First-principles data

| formula | space group | system | method | result |
|---|---|---|---|---|
| Ag2Ti | P4/nmm, no. 129 | - | OFR2 | mean density of states in a window of roughly ±0.2 eV centred on EF 0.516 states/eV per atom |
| GaSiTi | Cmcm, no. 63 | external pressure of 3 GPa | DFT (PBEsol) | mean density of states in a window of roughly ±0.2 eV centred on EF 0.500 states/eV per atom |
| FeIr2Rh | I-4m2, no. 119 | - | mBEEF | mean density of states in a window of roughly ±0.2 eV centred on EF 0.714 states/eV per atom; average band velocity magnitude at EF 4.022 10⁵ m/s; spin polarization near the Fermi level 12.87 %; maximum local spin moment 3.142 μB |
| Nb3Se2Ta | P4mm, no. 99 | +1.5% equibiaxial strain in (001) | rVV10 | mean density of states in a window of roughly ±0.2 eV centred on EF 0.637 states/eV per atom; E_strain 8.072 meV atom⁻¹; average in-plane normal stress (+ tensile, − compressive) 4.381 GPa |
| OsO2 | P42/mnm | +1.8% shear strain between [110] and [001] | r2SCAN meta-GGA | mean density of states in a window of roughly ±0.2 eV centred on EF 0.399 states/eV per atom; intraband plasma frequency ωp (isotropic average) 3.452 eV; directionally averaged resistivity–mean free path product 16.63 10⁻¹⁶ Ω m²; E_strain 1.252 meV atom⁻¹; τ 2.087 GPa |
| AuBi3Co | P21/m, no. 11 | +1% equibiaxial strain in (001) | rev-vdW-DF2 | mean density of states in a window of roughly ±0.2 eV centred on EF 0.615 states/eV per atom |
| CuNbNi2 | P4/mmm, no. 123 | in the NbIr2Cu lattice | HSE06 hybrid DFT | mean density of states in a window of roughly ±0.2 eV centred on EF 0.479 states/eV per atom; spin polarization near the Fermi level 63.64 %; maximum local spin moment 0.843 μB |
| tetragonal GeP | I4mm | - | r2SCAN meta-GGA | mean density of states in a window of roughly ±0.2 eV centred on EF 0.192 states/eV per atom; average band velocity magnitude at EF 15.61 10⁵ m/s; shear modulus (VRH average) 58.56 GPa; Young's modulus (Voigt–Reuss–Hill average) 143.1 GPa; C11 243.1 GPa; C12 36.89 GPa |
| NiSi4Ti | P4/mmm, no. 123 | -0.8% equibiaxial strain in (100) | HSE06 hybrid DFT | mean density of states in a window of roughly ±0.2 eV centred on EF 0.281 states/eV per atom |
| CNTaZr | P63mc, no. 186 | - | HSE06 hybrid DFT | mean density of states in a window of roughly ±0.2 eV centred on EF 0.214 states/eV per atom |
| AlInTiY | P4mm, no. 99 | in the YScInAl lattice | WC | mean density of states in a window of roughly ±0.2 eV centred on EF 0.825 states/eV per atom; average band velocity magnitude at EF 2.583 10⁵ m/s; spin polarization near the Fermi level 21.46 %; maximum local spin moment 0.837 μB |
| AsCu5Y | P4/mmm, no. 123 | - | LDA (VWN) | mean density of states in a window of roughly ±0.2 eV centred on EF 0.440 states/eV per atom |
| Nb4CN3 | P2/m | - | r2SCAN meta-GGA | mean density of states in a window of roughly ±0.2 eV centred on EF 0.327 states/eV per atom |
| Pt2RuV | P4/mmm, no. 123 | - | rev-vdW-DF2+SOC | mean density of states in a window of roughly ±0.2 eV centred on EF 0.978 states/eV per atom; maximum local spin moment 0.367 μB; largest absolute orbital contribution to an atom's magnetic moment 0.008 μB |
| Ru3Ir | P-6m2 | - | DFT-LDA | mean density of states in a window of roughly ±0.2 eV centred on EF 0.731 states/eV per atom; average band velocity magnitude at EF 6.305 10⁵ m/s; structural energy difference relative to the P63/mmc form 24.58 meV atom⁻¹ |
| CuNiRu | P3m1, no. 156 | - | WC | mean density of states in a window of roughly ±0.2 eV centred on EF 1.114 states/eV per atom; average band velocity magnitude at EF 3.186 10⁵ m/s |
| AuBi3Ni | P21/m, no. 11 | - | r2SCAN meta-GGA | mean density of states in a window of roughly ±0.2 eV centred on EF 0.427 states/eV per atom |
| β-tin | I41/amd, no. 141 | uniaxial strain ε = -3.6% along [100] | DFT (PBEsol) | mean density of states in a window of roughly ±0.2 eV centred on EF 0.468 states/eV per atom; average band velocity magnitude at EF 12.97 10⁵ m/s; intraband plasma frequency ωp (isotropic average) 9.408 eV; directionally averaged resistivity–mean free path product 7.984 10⁻¹⁶ Ω m²; uniaxial stress σ (positive in tension) -0.458 GPa |
| V6PtZn | Pm-3 | - | WC | mean density of states in a window of roughly ±0.2 eV centred on EF 1.364 states/eV per atom |
| Sr2Ru2NiIrAs4 | C222 | -1.2% biaxial strain in the (010) plane | DFT (PBEsol) | mean density of states in a window of roughly ±0.2 eV centred on EF 0.539 states/eV per atom; E_strain 2.514 meV atom⁻¹; average in-plane normal stress (+ tensile, − compressive) -1.820 GPa |
| GeSbTe3 | R3m, no. 160 | uniaxial strain ε = -1.6% along [1-100] | HSE06 hybrid DFT | mean density of states in a window of roughly ±0.2 eV centred on EF 0.467 states/eV per atom |
| AgIrPtSc | F-43m, no. 216 | - | DFT (PBEsol) | mean density of states in a window of roughly ±0.2 eV centred on EF 0.630 states/eV per atom; average band velocity magnitude at EF 4.605 10⁵ m/s; intraband plasma frequency ωp (isotropic average) 5.298 eV; directionally averaged resistivity–mean free path product 9.883 10⁻¹⁶ Ω m² |
| CHfSeZr | R3m, no. 160 | in the HfZrCS lattice | GAM | mean density of states in a window of roughly ±0.2 eV centred on EF 0.105 states/eV per atom |
| NaMgLaAg | F-43m | on the lattice of CaMgLaAg | DFT (PBEsol) | mean density of states in a window of roughly ±0.2 eV centred on EF 0.981 states/eV per atom; average band velocity magnitude at EF 3.151 10⁵ m/s; intraband plasma frequency ωp (isotropic average) 3.729 eV; directionally averaged resistivity–mean free path product 13.45 10⁻¹⁶ Ω m² |